Computed values

Q: What does HSE06 give for Rh on Hf's site in monoclinic HfO2 in P21/c (net spin 1 μB at charge 0 and 0 μB at charge -1) (remark: the host also self-traps holes; from an extrapolated curve; such barriers missed their lab check, and real ones can be far lower)?
A: The classical capture barrier from the configuration-coordinate curves (hole capture at charge -1) is 0.33 eV.

Q: What does optB88-vdW//rev-vdW-DF2 give for the reaction Mo((CH3)3CN)2(N(CH3)2)2* → Mo((CH3)3CN)2(N(CH3)2)* + N(CH3)2* on Mo(321) (remark: this method puts whole depositions too far uphill)?
A: The reaction energy (each species adsorbed separately) is -2.49 eV.

Task: estimate the r2SCAN result for Ru on Pt's site at the intrinsic stacking fault on (111) in Pt in Fm-3m.
Answer: magnetic moment of Ru (on the site nearest the fault plane) 1.75 μB and magnetic moment of Ru (far from the fault) 1.58 μB

Task: estimate the rev-vdW-DF2 result for R-stacked 2L-WS₂ halfway along the sliding coordinate connecting the AbA BcB and AbA CaC states (ε_biaxial = -1%, registry given bottom first, anions in caps) (remark: not checked against measurements; sensitive to the choice of valence shells).
Answer: energy relative to AbA BcB stacking 14.72 meV per unit cell and interlayer spacing between the facing atomic planes 3.176 Å

Task: estimate the LAK on r2SCAN geometries result for SnO₂ (P42/mnm) heavily doped with Nb to 1.7×10²¹ cm⁻³ (6.25% substitution of Sn) (neutral dopants in a periodic supercell, undoped r2SCAN lattice parameters, without SOC) (remark: not checked against measurements; dopant states pin the Fermi level, so the carrier count is an estimate).
Answer: band velocity relative to the undoped band's (corrected for the array's band folding, conduction band, at the level that one electron per dopant would reach) 0.97, spectral weight kept by the unfolded band (conduction band, at the level that one electron per dopant would reach) 92 %, share of the band on Nb (conduction band, at the level that one electron per dopant would reach) 1.2 % and share of the band on the replaced atom before doping (conduction band, at the level that one electron per dopant would reach) 3.4 %

Task: estimate the r2SCAN on r2SCAN+rVV10 geometries result for a Hf atom (in Cl3Hf; bonded to 3 Cl, and to 4 Si and 3 Co of the surface) of reacted HfCl4 (split into Cl3Hf (on Co and Si) and Cl (on Co and Si)) on adsorbate-free (111) surface of CoSi₂ with Si/Co/Si as its top three atomic layers (adsorbate coverage of 0.91 per nm²) (remark: other products may be lower).
Answer: Bader charge of Hf (ground state) 2.01 e, Bader charge of Hf (with the core hole, counting its charge) 1.64 e and adsorbate's gain of Bader electrons with the core hole (which overstates the charge transfer) 1.24

Q: What does r2SCAN with semicore states give for an O atom (bonded to 3 In and 1 Ga at 2.13 to 2.17 Å) in amorphous In-Ga-Zn-O (In:Ga:Zn = 3:1:1) (quenched structure 1, no defects) (remark: such values missed their lab check; a learned potential made the glass)?
A: The quadrupole coupling C_Q of ¹⁷O is 1.90 MHz.

Task: estimate the r2SCAN result for a near-interface H interstitial at Al₂O₃ on GaN(0001) (in GaN, 1.3 Å from the Ga-face GaN(0001)/Al₂O₃ interface (no. 1), bonded to 1 N for q = +1 and 1 Ga for q = -1) (remark: one site in one model; the H stays a proton, with its electrons on the stack's own atoms; its depth differs with its charge; the same calculation in HSE06 missed its lab check).
Answer: effective correlation energy U (charge 0) -0.88 eV

Q: What does r2SCAN+rVV10 give for the etch step (*O)3SiF + HBr(g) → (*O)2SiBrF + *OH (HBr breaking the Si-O back bond) on a-SiO₂ surface with OH coverage of 4.1 nm⁻² (site: Si, initial bonds: F 1.56 Å, O 1.61 Å, O 1.62 Å, O 1.63 Å, bond broken: 1.63 Å, cell area: 1.45 nm²) (remark: one patch of a glass that a learned potential made; one site of one small amorphous model; the surface is metastable, as it has a lower form; so low a frequency is only rough)?
A: The lower bound on the transition state's imaginary frequency is 65 cm-1.

Task: estimate the r2SCAN+rVV10 result for the reaction Si-O + NH3 → Si-NH2 + H-O of one molecule with one Si-O bond in Si₂₇C₁₈O₄₅H₅₄ supercell representing low-k OSG (SiCOH) with 2 terminal methyls per 3 Si (selected typical bond: 1.63 Å, target Si coordination: 3 O and 1 C, leaving O coordination: 2 Si, bond angle at that O: 148°, reported for the transition state) (remark: the glass is a bond-switching model).
Answer: Bader charge of the attacked Si 3.13 e, Bader charge of the leaving O -1.56 e, Bader charge of the molecule's N -1.45 e and Bader charge of the transferred H 0.56 e

Q: What does r2SCAN+rVV10 give for a proton bound to O at the 180° domain wall on (21-30) in wurtzite ZnO (an IDB* with a kink every 2½ cells, whose step moves those kinks, charge +1, one defect per 89 Å² of wall) (remark: not checked against measurements; the defect partly reverses its neighbours; uncorrected for its images' field, which can attract the wall)?
A: The binding energy to the wall (positive if they attract) is 0.401 eV and the size of its energy difference between the two domains is 0.000 eV.

Q: What does HISS give for regular O atom near the a-HfO₂/a-In₂O₃ interface (2.4 Å into the amorphous In2O3 from interface 1, total charge +1, reaction: O-H → H on another O, sought towards the channel's middle) (remark: one path at one site in one model; not checked against measurements)?
A: The forward barrier is 0.42 eV, the reverse barrier is 1.73 eV and the reaction energy (final less initial state) is -1.31 eV.

Task: estimate the HSE06 result for a self-trapped hole center in a-In₂O₃ (peroxide configuration, q = +2) (within a few Å of an O site at the valence band maximum, originally coordinated to three In atoms at 2.06, 2.15 and 2.17 Å, Fermi level at the CBM, referenced to the defect-free film) (remark: a learned potential made the glass; not checked against measurements, and a related check on crystals missed; one site in one model).
Answer: formation energy (charge +2) 1.81 eV

Task: estimate the r2SCAN+rVV10 result for tin-doped tetragonal-phase Hf₀.₅Zr₀.₅O₂ (P42/nmc), doping level 6.25% of cation sites (-2% biaxial strain relative to the polar phase's (001) plane, lowest-energy orientation for this phase, one Hf₁₅Zr₁₅Sn₂O₆₄ SQS cell) (remark: the tetragonal cell is distorted, and is tetragonal only on average).
Answer: effective coordination number of O 3.2 and mean bond length of O 2.123 Å

Q: What does r2SCAN give for a Ga dangling bond (backed by three N) with Si in place of the Ga near the interface of Al2O3 on Al0.25Ga0.75N(0001) (interface 1 (Al₂O₃ on Ga-polar Al₀.₂₅Ga₀.₇₅N(0001)), 0.8 Å into the Al₀.₂₅Ga₀.₇₅N) (remark: one site in one model; shallow levels aren't counted; the defect moves or rebonds away from this site; its depth differs with its charge)?
A: The stable charge with the Fermi level at the VBM of Al0.25Ga0.75N is 2 e and the stable charge with the Fermi level at the CBM of Al0.25Ga0.75N is 0.00 e.

Q: What does a collision-limit estimate on r2SCAN-D4//PBE0-D3(BJ) give for the gas-phase reaction [FeBr2]2 → 2 FeBr2 (remark: not checked against measurements; a ground state's spin is unsure)?
A: The log10 of an upper bound on the high-pressure rate constant in s⁻¹ (200 °C) is 0.6, the log10 of an upper bound on the high-pressure rate constant in s⁻¹ (300 °C) is 3.7 and the log10 of an upper bound on the high-pressure rate constant in s⁻¹ (400 °C) is 5.9.

Q: What does DD-RSH-CAM give for Nb_C in C in No. 227?
A: The distance from the Nb atom to its nearest neighbour, C (charge +1) is 1.82 Å, the displacement of the Nb atom from the lattice site (charge +1) is 0.53 Å, the distance from the Nb atom to its nearest neighbour, C (charge 0) is 1.86 Å, the displacement of the Nb atom from the lattice site (charge 0) is 0.10 Å, the distance from the Nb atom to its nearest neighbour, C (charge -1) is 1.88 Å and the displacement of the Nb atom from the lattice site (charge -1) is 0.02 Å.

Task: estimate the PBEsol result for perovskite CaTiO3 with 1 Nb for Ti and 1 N for O in 8 formula units (lowest arrangement found, stress-free, space group P1, pseudocubic axes a ≤ b ≤ c, single domain at 0 K and fixed strain) (remark: the same calculation in r2SCAN+rVV10 missed its lab check; functionals disagree on how polar it is; the cell is polar, so this may be a frozen ferroelectric's response; r2SCAN+rVV10 overestimates undoped CaTiO3's permittivity).
Answer: permittivity between fields of ±1 MV/cm (along a) 155, polarization induced by 1 MV/cm (along a, in the stiffer sense) 9.85 μC/cm², energy density stored at 1 MV/cm (along a, in the stiffer sense) 4.20 J/cm³, polarization induced by 1 MV/cm (along a, in the softer sense) 17.35 μC/cm² and energy density stored at 1 MV/cm (along a, in the softer sense) 8.44 J/cm³

Q: What does rev-vdW-DF2 give for the band of the Si-H stretch of SiH bonded to three C (the lower in wavenumber of 2 such; one mode per cell) at the reacting site before the step SiH4(g) → SiH3* + H* (at two bonded surface atoms (bare Si and bare C)) on otherwise H-covered 4H-SiC(11-20) (1.1 nm² cell)?
A: The mean length of the stretching bonds is 1.505 Å.

Task: estimate the rev-vdW-DF2 result for CNH₂* → NH₂* + C* on the Si-terminated (011) surface of MnP-type RhSi (b < a < c).
Answer: C-N distance in the transition state (breaking bond) 2.13 Å, magnitude of the transition state's imaginary frequency (rigid slab) 232 cm-1, net Bader charge on the adsorbate in the transition state -1.68 e and zero-point correction to the forward barrier -0.10 eV

Task: estimate the LAK with a full core hole on r2SCAN geometries result for an O atom (neighbours Ga at 1.89 Å (which has 5 O), In at 2.17 Å (6 O), In at 2.24 Å (6 O), In at 2.36 Å (6 O)) in amorphous InGaZnO4 (cooled at 3 K/ps) (defect-free, quenched sample 4, 1 eV broadening, energy scale calibrated to ZnO's measured peak) (remark: such values missed their lab check; a learned potential made the glass).
Answer: onset of the O K-edge absorption (where the cross-section reaches 0.25 Mb) 532.05 eV, centroid of the O K-edge absorption (over 528 to 548 eV) 538.27 eV, peak energy of the O K-edge absorption (1st of 3 peaks) 533.5 eV, peak energy of the O K-edge absorption (2nd of 3 peaks) 537.5 eV and peak energy of the O K-edge absorption (3rd of 3 peaks) 538.7 eV

Q: What does ωB97M-V//ωB97X-D3(BJ) give for gaseous V(OH)4 (name: tetrahydroxovanadium) (remark: not checked against measurements)?
A: The adiabatic ionization energy is 8.11 eV, the vertical electron affinity is 0.58 eV, the adiabatic electron affinity is 1.52 eV and the anion vertical detachment energy is 2.37 eV.

Task: estimate the B2GP-PLYP-D3(BJ)//ωB97X-D3(BJ) result for the gas-phase electron-impact dissociative ionization e + Rh(CO)(PF₃) → Rh(CO)⁺ + PF₃ + 2e (remark: not checked against measurements).
Answer: thermochemical threshold energy at 0 K 9.61 eV

Task: estimate the scalar-relativistic Hartree-Fock result for an isolated Cl⁰–Cr⁰ atom pair (lowest-energy state found, classical scattering from the repulsive branch, as a function of c.m. collision energy) (remark: not checked against measurements).
Answer: momentum-transfer cross section (at 100 eV) 3.28 Å², momentum-transfer cross section (at 300 eV) 1.89 Å², momentum-transfer cross section (at 1000 eV) 0.926 Å² and momentum-transfer cross section (at 3000 eV) 0.422 Å²

Task: estimate the RPBE//r2SCAN+rVV10 result for the etch step (*Si)2(*SiH)SiF + HF(g) + H2O(g) → (*Si)2SiF2 + *SiH2 + H2O(g) (HF breaking the Si-Si dimer bond, with H2O as the proton's relay; biaxially strained by -2%) on Si(100)(2×1) with two H atoms per dimer (one on each Si) (supercell cross-section 1.14 nm²) (remark: not checked against measurements).
Answer: co-adsorption energy of both molecules before reaction (negative if bound) -0.30 eV, reaction energy (from the separated reactants to the separated products) -0.89 eV, reaction energy (from the separated reactants to the adsorbed products, before desorption) -0.83 eV and desorption energy of the gaseous product -0.06 eV

Task: estimate the HSE06 result for Ti_Zr in HfZrO₄ in No. 4 (ordered alloy) (remark: this method missed its lab check).
Answer: lowest stable charge -2 e

Q: What does non-spin-polarized r2SCAN+rVV10//rev-vdW-DF2 in VASP give for the reaction Ru(dmpd)* + O* → Ru(CH3C(CH)CHC(CH2)CH3)* + OH* on Ru(10-15) (dmpd: 2,4-dimethylpentadienyl) (remark: the same calculation in rev-vdW-DF2 missed its lab check; these minima needn't be the lowest)?
A: The forward barrier from the local minimum just before the transition state is 1.416 eV and the reverse barrier from the local minimum just after the transition state is 0.343 eV.

Task: estimate the HSE06 result for Al on Sn's site in rutile SnO2 in P42/mnm (charge +1, spin 1, about C1 symmetry, nucleus: Sn with 6 O at 2.02 to 2.24 Å, 2.24 Å from the atom with the most spin).
Answer: net spin on the atom (in its Voronoi cell) -0.006 electrons, net s spin on the atom (in its PAW sphere) -0.003 electrons, net p spin on the atom (in its PAW sphere) -0.006 electrons, net d spin on the atom (in its PAW sphere) -0.003 electrons and net f spin on the atom (in its PAW sphere) 0.001 electrons

Task: estimate the r2SCAN-D4//ωB97X-D3(BJ) result for the gas-phase dissociative electron attachment e⁻ + SnMe3(NH2) → SnMe2(NH2) + CH3⁻ (remark: not checked against measurements).
Answer: thermochemical threshold energy at 0 K 2.67 eV

Task: estimate the HSE06-D3(BJ)//r2SCAN+rVV10 result for the reaction N-H* + HfCp(NMe2)3 → N-Hf(C5H5)(NMe2)2* + HNMe2 (HfCp(NMe2)3 = (cyclopentadienyl)tris(dimethylamido)hafnium) at a full inhibitor layer of 1,2,4-triazole (bound by triazole + NH2* → C2H2N3* + NH3; 3.4 per nm²), less one molecule per cell, on a-Si₃N₄ with 4.3 NH₂/nm² and 4.3 NH/nm² (simulation cell cross-section 1.16 nm²) (remark: not checked against measurements; its edge-sharing tetrahedra may be unusually reactive; one patch of a glass that a learned potential made; the slab has a lower form).
Answer: reaction energy (from the separated reactants to the adsorbed products) 0.20 eV and reaction energy (from the separated reactants to the separated products) -0.08 eV

Q: What does r2SCAN + Boltzmann transport with a constant mean free path give for SrCd2Ga2 in I4/mmm (r2SCAN structure) (remark: not checked against measurements)?
A: The transverse orbital magnetoresistance Δρ/ρ (averaged over three axes, with field times mean free path at 100 T nm) is 0.88 %, the transverse orbital magnetoresistance Δρ/ρ (averaged over three axes, with field times mean free path at 1000 T nm) is 29 %, the longitudinal orbital magnetoresistance Δρ/ρ (averaged over three axes, with field times mean free path at 100 T nm) is 0.30 % and the longitudinal orbital magnetoresistance Δρ/ρ (averaged over three axes, with field times mean free path at 1000 T nm) is 8.8 %.

Task: estimate the ωB97X-D3(BJ) result for the product complex of the gas-phase ligand exchange Rh(hfac)(CO)2 + Al(CH3)3 → Rh(CH3)(CO)2 + Al(hfac)(CH3)2 (singlet; hfac: hexafluoroacetylacetonate).
Answer: Rh-O distance (bond that the reaction breaks) 3.24 Å, Rh-O Mayer bond order (bond that the reaction breaks) 0.00, Al-C distance (bond that the reaction breaks) 2.40 Å, Al-C Mayer bond order (bond that the reaction breaks) 0.33, Rh-C distance (bond that the reaction forms) 2.12 Å and Rh-C Mayer bond order (bond that the reaction forms) 0.73